Compound	Symmetry	Case	Theory	Remark	Result
orthorhombic HfIr₃Rh₃As₄	Amm2	ε_biax = +1% in the (100) plane	rev-vdW-DF2	-	mean density of states in a window of roughly ±0.4 eV centred on EF 0.511 states/eV per atom; strain energy Es 1.526 meV atom⁻¹; mean in-plane normal stress in the tension-positive convention 1.494 GPa
V2TaNbO8	Immm	spins alternating (110) planes	GGA-PBE	doubtful	mean density of states in a window of roughly ±0.4 eV centred on EF 0.668 states/eV per atom
CrFe2Al	Fm-3m	-	GGA-PBEsol	doubtful	mean density of states in a window of roughly ±0.4 eV centred on EF 0.953 states/eV per atom; spin polarization near EF 60.67 %; maximum site-projected spin moment 0.897 Bohr magnetons
Nb4S3Se5	Cm	-	PBE+D3(BJ)	doubtful	mean density of states in a window of roughly ±0.4 eV centred on EF 0.666 states/eV per atom
trigonal Bi₂Se	P3̄m1	-	r2SCAN+D4	-	mean density of states in a window of roughly ±0.4 eV centred on EF 0.446 states/eV per atom
orthorhombic Pb₃CdSn₂Se₆	Cmmm	-	MS2	doubtful	mean density of states in a window of roughly ±0.4 eV centred on EF 0.053 states/eV per atom
orthorhombic Co₃NiSi₈	Cmmm	uniaxial [100] strain of +4.5%, laterally clamped	revPBE	-	mean density of states in a window of roughly ±0.4 eV centred on EF 0.301 states/eV per atom
HfNbC2	Pmmn	-	RPBE	-	mean density of states in a window of roughly ±0.4 eV centred on EF 0.298 states/eV per atom
monoclinic PtNi₃Si₄	Pm	(001)-plane biaxial strain: -2.4%, cell clamped out of plane	GGA-PBE	doubtful: the average over energy may be far from the value at the Fermi level itself, and can even change the other way	mean density of states in a window of roughly ±0.4 eV centred on EF 0.271 states/eV per atom
Mn2Mo	P63/mmc	-	LAK	-	mean density of states in a window of roughly ±0.4 eV centred on EF 1.167 states/eV per atom
monoclinic ZrMoSe₂Te₂	Pm	lattice fixed to that of TiMoSe₂Te₂	GGA-PBE	-	mean density of states in a window of roughly ±0.4 eV centred on EF 0.643 states/eV per atom
monoclinic Hf₃NbS₈	P2/m	uniaxial [010] strain of +3%, laterally clamped	DFT-LDA	doubtful	mean density of states in a window of roughly ±0.4 eV centred on EF 0.274 states/eV per atom